Calculated properties

At the DFT (LDA) level, a substitutional C impurity at the N site (site 1 of 2) in β-Cr2N (1 in 9) (remark: doubtful: it includes the strain energy of another functional's geometry) shows a ΔE_sub of 2.06 eV.

According to DFT-PBE, a substitutional Pb impurity at the Li site (3-fold site) in ZnCdLi2F6 in R3 (1 in 8) (remark: doubtful: it includes the strain energy of another functional's geometry) has a ΔE_sub of 4.43 eV.

According to MACE-MPA-0 (machine-learned potential), a substitutional Cr impurity at the Fe site in CuNiFe in P3m1 (1 in 9) has a ΔE_sub of 0.18 eV.

According to DFT-PBEsol, a substitutional Fe impurity at the Co site (site 1 of 2) in orthorhombic Co2Si (1 in 16) has a ΔE_sub of 0.30 eV.

At the optB88-vdW level, a substitutional S impurity at the Se site (next to 3 Hf) in TaHfSe4 in P-3m1 (1 in 16) shows a ΔE_sub of -0.69 eV.

At the PBEsol+D3(BJ) level, a substitutional Tl impurity at the Cd site in SnCdS3 in R-3 (1 in 6) (remark: doubtful: it includes the strain energy of another functional's geometry) shows a ΔE_sub of 1.16 eV.

According to DFT-PBE, a substitutional P impurity at the C site (next to 2 Hf and 4 Ta) in Ta3HfC4 in Pm-3m (1 in 16) (remark: doubtful) has a ΔE_sub of 1.69 eV.

According to PET-MAD-S 1.6 (machine-learned potential), a substitutional Sb impurity at the Se site in ZrSeTe in P-6m2 (1 in 8) (remark: doubtful: it includes the strain energy of another functional's geometry) has a ΔE_sub of 1.84 eV.

According to MACE-MPA-0 (machine-learned potential), a substitutional Ga impurity at the Sn site (4-fold site) in Sn5C3 in P-43m (1 in 20) has a ΔE_sub of -0.88 eV.

According to vdW-DF-cx, a substitutional Ga impurity at the Si site in A15 Cr3Si (1 in 8) (remark: doubtful: it includes the strain energy of another functional's geometry) has a ΔE_sub of 1.32 eV.

According to PET-OMat-S+D3(BJ) (machine-learned potential), a substitutional P impurity at the S site (next to 1 Hf and 2 Sn) in SnHfS4 in Imma (1 in 16) has a ΔE_sub of 2.25 eV.

At the PET-MAD-S 1.6 (machine-learned potential) level, a substitutional Sb impurity at the Ge site (site 4 of 9) in ordered Ge0.9Si0.1 in R3m (1 in 36) shows a ΔE_sub of 0.75 eV.

According to AM05, a substitutional Sn impurity at the In site (next to 2 As, 1 P and 1 Sb) in In6SbAs2P3 in P31m (1 in 18) (remark: doubtful: it includes the strain energy of another functional's geometry) has a ΔE_sub of 0.57 eV.

According to DFT-PBEsol, a substitutional Pd impurity at the Co site in Co2NiS4 in I41/amd (1 in 8) has a ΔE_sub of 0.80 eV.

At the SCAN level, a substitutional Ag impurity at the Ni site (9-fold site) in Al5Ni2 in P63/mmc (1 in 8) (remark: doubtful: it includes the strain energy of another functional's geometry) shows a ΔE_sub of 2.40 eV.

At the DFT-PBE level, a substitutional Li impurity at the Ni site in Al2Cu2AgNi in P4mm (1 in 4) shows a ΔE_sub of 0.36 eV.